formula & symmetry & system & functional & remark & result \\
\hline
zinc-blende InP & F$\bar{4}$3m, cubic & Si at the In position neighboring a P-on-In antisite defect (SiIn–PIn), charge +2, spin 1/2, about Cs symmetry, nucleus: In with 4 P at 2.54 to 2.62 Å, 2.62 Å from the atom with the most spin, mean of 2 alike & HSE06 & - & net spin within the atom's Voronoi cell 0.004 electrons; PAW-sphere s spin population of the atom -0.003 electrons; PAW-sphere p spin population of the atom -0.001 electrons; d-projected spin magnetization within the atom's PAW sphere 0.003 electrons \\
2H-MoTe2 (P63/mmc) with V on 3.12% of the Mo sites (4.1×10²⁰ cm⁻³) & - & bulk layered crystal, periodic array of neutral dopants, at the undoped r2SCAN+rVV10 lattice, site symmetry -6m2 & r²SCAN+rVV10 & not checked against measurements & mean radius R$_{1}$ of the first coordination shell of V 2.680 angstrom; displacement of the V atom from its ideal lattice site 0.00 angstrom; mean radius R$_{1}$ of the replaced atom's first coordination shell in the dopant-free host 2.722 angstrom \\